compound	symmetry	case	functional	calculated electronic band gap [eV]
tetragonal VCo<sub>6</sub>Ge	No. 123	-1.5% biaxial strain in the (001) plane, other dimensions held	PBEsol+DMFT	0.00